Calculated properties

tetragonal Rh8Ge [I4/mmm, tetragonal], +3% equibiaxial strain in (110)
functional: DFT-r2SCAN
out-of-plane strain normal to (110): -3.998 %